At the DFT (r2SCAN) level, Li on Al's site next to Li on Al's site in wurtzite AlN [P63mc] (in its lowest form at each charge) (remark: the spin is unsure; not checked against measurements) shows a lowest principal value of the defect elastic dipole, q = -1, Fermi energy at the valence-band maximum (expansion positive) of 5.0 eV, an intermediate principal value of the elastic dipole tensor (positive = expansive) for charge state -1, Fermi level at the VBM of 7.2 eV and a P1 in the -1 charge state for EF = Ev (elastic dipole principal values ordered P1 ≥ P2 ≥ P3, positive for dilatation of the crystal) of 23.1 eV.